Simulation summary

compound & symmetry & case & method & remark & result \\
\hline
amorphous-phase InGaZnO$_4$ & - & In atom (with a share of the trapped electrons; neighbours O at 2.10, 2.16, 2.25 and 2.26 Å; nearest metal Ga at 2.63 Å; 1.86 Å from the defect) at an O vacancy (charge 0; the missing O was bonded to 2 In and 1 Ga; nearest metals Ga at 1.7 Å, In at 1.9 Å, In at 2.7 Å, In at 3.5 Å and In at 3.6 Å) & r2SCAN & a learned potential made the glass & gain ΔN$_s$ in sphere-integrated s-state occupation, referenced to the same atom in the defect-free system 0.11 \\
reaction AlCpI* → Al(Cp)* + I* on Al/Ni-terminated NiAl(110) & - & - & harmonic transition-state theory on RPBE//rev-vdW-DF2 & no saddle was found on the path & log10 k$_{fwd}$ (s⁻¹) at 200 °C 13.0; log10 k$_{fwd}$ (s⁻¹) at 300 °C 13.0; log10 k$_{fwd}$ (s⁻¹) at 400 °C 13.1; log10 of the site-normalized backward rate constant in s⁻¹ at unit coverages, 300 °C 7.9 \\
hafnium silicide Hf$_3$Si$_2$ & #127 & at the r2SCAN equilibrium geometry & HSE06 + Boltzmann transport with a constant mean free path & not checked against measurements & transverse orbital magnetoresistance Δρ/ρ at Bλ = 100 T nm (averaged over three axes) 0.91 %; transverse orbital magnetoresistance Δρ/ρ at Bλ = 1000 T nm (averaged over three axes) 31 %; ordinary (orbital) longitudinal magnetoresistance averaged over three axes at a field–mean-free-path product of 100 T nm 0.59 %; ordinary (orbital) longitudinal magnetoresistance averaged over three axes at a field–mean-free-path product of 1000 T nm 11 % \\
atomic F adsorbed on hydroxylated MgO(111), with 13.1 bridging OH per nm² & - & adsorbate density 1.09 nm^-2 & r2SCAN+rVV10 & a self-trapped state could be lower; the gap nearly closes, so it's sensitive to the cell and method; at best metastable, as a reacted form is lower in r2SCAN+rVV10 & nonlocal vdW term of the adsorption energy -0.05 eV; change in zero-point vibrational energy on adsorption 0.04 eV; highest harmonic wavenumber of the adsorbate 302 cm-1 \\
vapor-phase elimination of atomic H from AlH$_2$(PH$_3$) to give AlH(PH$_3$) & - & - & B2GP-PLYP-D3(BJ)//ωB97X-D3(BJ) & not checked against measurements & 0 K bond dissociation energy 2.37 eV \\
CH$_3$C(O)CC(CH$_2$)O(a) → CH$_3$C(O)CC(CH)O(a) + H(a) on the Mo(110) facet & - & - & rev-vdW-DF2 & - & breaking C-H bond distance at the TS 1.62 Å; magnitude of the imaginary vibrational wavenumber at the saddle point, slab kept rigid 1082 cm-1; net Bader charge of the adsorbate at the transition state -2.38 e; zero-point vibrational energy correction to the forward reaction barrier -0.17 eV \\
(2×2)-O_hcp/Ru(0001) at θ_O = 0.25 & - & C atom (bonded to H, O and 2 C) of intact adsorbed iPrOH, 0.99 nm⁻² coverage & PBEsol ΔSCF on r2SCAN+rVV10 geometries & not checked against measurements & core-level C 1s binding-energy shift (relative to C bonded to H, O and 2 C in gaseous iPrOH, after adding the adsorbate-free surface's work function) -0.62 eV \\
a-InGaZnO (In:Ga:Zn = 2:3:1) & - & Ga atom (bonded to 5 O; to 4 O without the defect; 2.96 Å from the defect) at interstitial H (charge -1; as H on metal; nearest metals Zn at 1.6 Å, Ga at 1.9 Å, Zn at 2.3 Å, Ga at 2.8 Å and Ga at 3.0 Å) & r2SCAN & such values missed their lab check; a learned potential made the glass; usually not the lowest form at this charge & ⁷¹Ga quadrupolar coupling constant C_Q -20.2 MHz; EFG tensor asymmetry 0.84 \\
anatase TiO$_2$ with 1 Ti replaced by Hf in a supercell of 16 formula units & - & P$\bar{4}$m2, stress-free & r2SCAN+rVV10 & not checked against measurements & oxygen character of the valence-band-edge states 0.97; normalized projection of the CBM onto Ti atoms 0.97 \\
gaseous SiOCl & - & name: chlorooxosilicon & B2GP-PLYP-D3(BJ)//ωB97X-D3(BJ) & - & IE_ad 9.25 eV \\
sublimation 1/2 Ga2(C2H6NO)2(Me)4(s) → GaC4H12NO(g) (C2H6NO has SMILES CN(C)[O-]) & - & molecular crystal in the P21/c structure, primitive cell of 2 formula units & rev-vdW-DF2 & this method missed its lab check on differences between like compounds & zero-point energy contribution to the sublimation enthalpy -7.5 kJ/mol \\
wurtzite GaN with 33.3% Er on the cation sublattice & - & zero stress, one Ga$_{32}$Er$_{16}$N$_{48}$ SQS supercell, coherent switching path through the planar layered-hexagonal structure & r2SCAN & the same calculation in r2SCAN+rVV10 missed its lab check; real films switch at far lower fields & intrinsic E$_c$ from the steepest slope of the path (forward) 22.9 MV/cm; backward-switching intrinsic E$_c$, from the steepest gradient of the energy–polarization path 23.3 MV/cm \\
clean Si(001)-2×1 & - & band of the Si-H stretch of SiH bonded to C and two Cl (one mode per cell) at the reacting site after the step SiH2Cl2(g) → SiHCl2* + H* (at the two atoms of one dimer (bare Si and bare C)), 2.4 nm² cell & PBEsol & the product may have lower forms & d$_{avg}$ of the bonds involved in the stretching mode 1.495 Å \\
AlH$_2$F(a) → AlHF(a) + H(a) on the Rh(111) facet & - & - & RPBE//rev-vdW-DF2 & - & E$_{TS}$ − E(gas-phase reactant) -2.91 eV \\
the bcc W(110) / 7 atomic planes of hcp Ti(0001) / bcc W(110) junction & - & listed from the bottom up, matched at 15:14:15 surface cells, strained by up to 1.3%, close-packed rows parallel & PBEsol + Landauer transport & the same calculation in r2SCAN missed its lab check on sharp joins of pure metals; an idealized interface & specific resistance 4.36 fΩ m²; average reflection probability R 79.5 %; Landauer G/A 0.1825 ×10¹⁵ S/m² \\
palladium–lead neutral-atom pair in isolation & - & minimum-energy electronic state among those found & scalar-relativistic r2SCAN & - & highest occupied one-electron energy level at an internuclear separation of 0.9 Å -5.66 eV; highest occupied one-electron energy level at an internuclear separation of 1 Å -5.64 eV; highest occupied one-electron energy level at an internuclear separation of 1.1 Å -5.15 eV; highest occupied one-electron energy level at an internuclear separation of 1.2 Å -5.06 eV; highest occupied one-electron energy level at an internuclear separation of 1.3 Å -4.76 eV; highest occupied one-electron energy level at an internuclear separation of 1.4 Å -4.29 eV \\
amorphous InZnO_x (In/Zn = 1/1) & - & Zn atom (bonded to 4 O; 3.17 Å from the defect) (the lower in coupling of 2 such) at an O vacancy holding two H (charge +2; as one H on metal and a hydroxyl; the missing O was bonded to 3 In and 1 Zn; nearest metals Zn at 1.9 Å, In at 2.2 Å, In at 2.2 Å, In at 2.7 Å and Zn at 3.3 Å) & LAK on r2SCAN geometries & such values missed their lab check; a learned potential made the glass; the structure isn't a minimum in HSE06 & zinc-67 quadrupolar coupling C_Q -18.6 MHz \\
zirconium nickel phosphide ZrNiP$_2$ & #129 & at the r2SCAN equilibrium geometry & r2SCAN with spin–orbit coupling + Boltzmann transport with a constant relaxation time & the same calculation in r2SCAN missed its lab check on Hall coefficients for a constant mean free path; a component's sign depends on the scattering that is assumed; so anisotropic that a polycrystal's value can lie far from the mean & normal Hall coefficient at 295 K (low field along a, negative for n-type conduction) -3.73 ×10⁻¹⁰ m³/C; R$_H$ (ordinary, B → 0, B ∥ c, T = 295 K, negative if electron-like) -3.56 ×10⁻¹⁰ m³/C; ordinary Hall coefficient R$_0$ in the weak-field limit at 295 K, averaged over directions (negative for electron-like carriers) -3.68 ×10⁻¹⁰ m³/C \\
Mn at the Σ11 (332) symmetric tilt boundary about [1$\bar{1}$0] in fcc Cu & - & 0.83 at/nm² of solute & PBEsol & the same calculation in r2SCAN missed its lab check & segregation energy at the most stable site, relative to the most stable site in bulk Cu (negative = bound) -0.15 eV \\
CH$_3$CH$_2$CH$_2$CH$_3$ on (010)-oriented NiSi with a mixed Ni/Si terminating layer (crystal axes chosen so that b < a < c) & - & - & rev-vdW-DF2 & this method missed its lab check on binding energies & harmonic free energy of adsorption at 10 Pa and 200 °C 0.71 eV; harmonic free energy of adsorption at 10 Pa and 300 °C 0.94 eV; harmonic free energy of adsorption at 10 Pa and 400 °C 1.16 eV \\
F-covered α-cristobalite SiO$_2$(101) (F coverage = 4.9 nm⁻²) & - & Al atom (bonded to 3 Cl, and to F of the surface) of intact adsorbed AlCl3, 0.61 nm⁻² coverage & r2SCAN ΔSCF on r2SCAN+rVV10 geometries & not checked against measurements & ΔBE(Al 2p3/2) vs. gas-phase AlCl$_3$ (reference Al bonded to 3 Cl) -1.08 eV; Al 2p3/2 binding-energy shift excluding final-state relaxation, relative to Al coordinated to 3 Cl in gaseous AlCl$_3$ -0.45 eV; final-state effect on the Al 2p3/2 core-electron binding energy shift from Al bonded to 3 Cl in gaseous AlCl$_3$ -0.63 eV \\
SiH$_2$I$_2$* on Si-terminated TaSi$_2$(10$\bar{1}$2) & - & - & detailed balance with unit sticking on r2SCAN+rVV10//rev-vdW-DF2 & the same calculation in rev-vdW-DF2 missed its lab check on binding energies; some starts fell apart, so it may be short-lived & log10(k$_d$/s⁻¹) for desorption at 200 °C 5.1; log10(k$_d$/s⁻¹) for desorption at 300 °C 7.1; log10(k$_d$/s⁻¹) for desorption at 400 °C 8.4 \\
rutile-type TiO$_2$–HfO$_2$ superlattice with (001) interfaces & - & 1 and 1 cation planes in turn, stress-free, space group Cmm2 & PBEsol & not checked against measurements; its symmetry isn't settled; a negative frequency is imaginary & lowest zone-centre optical mode frequency (24-atom cell, LO–TO splitting neglected) -11 cm-1; maximum zone-center optical frequency ω$_{max}$ for the 24-atom cell excluding LO-TO splitting 812 cm-1 \\
indium aluminum arsenide In$_3$AlAs$_4$ & #215 & F on the As site (F$_{\mathrm{As}}$), ordered alloy & DD-RSH-CAM & spin-orbit coupling matters here, and is left out & E(+2/0) - E$_{VBM}$ 0.47 eV; E$_{CBM}$ - E(+2/0) 0.68 eV \\